DFT results

- first transition state in the aqueous cleavage of the Sn-O bond of Sn(OH)3-OGa(OH)2(H2O) (a cluster model of an oxide of In, Ga, Zn or Sn, such as IGZO or ITO) by H3PO4, 3 further explicit waters, etchant at 1 mol/L, a path on which the metal first binds the new group; at this point: Sn-O forms: ωB97M-V/SMD//B3LYP-D4 Wiberg bond index (WBI) for the Sn-O bond to the departing group 0.47
- transition state for aqueous cleavage of the Sn-O bond in the Sn(OH)₃-OSn(OH)₃ cluster model of SnO₂ by OH⁻, 4 further explicit waters, etchant at 1 mol/L, hydrolysis; at this point: Sn-O breaks: ωB97M-V/SMD//B3LYP-D4 Wiberg bond index (WBI) for the Sn-O bond to the departing group 0.05
- third TS in the Sn-O bond-breaking reaction between HF₂⁻(aq) and the SnO₂ model cluster Sn(OH)₃-OSn(OH)₃, 2 further explicit waters, etchant at 1 mol/L, a path on which the metal first binds the new group; at this point: Sn-O breaks: ωB97M-V/SMD//B3LYP-D4 Wiberg bond index (WBI) for the Sn-O bond to the departing group 0.05, IAO charge on the central Sn atom 2.03 e, IAO-derived partial atomic charge on the O being displaced -0.90 e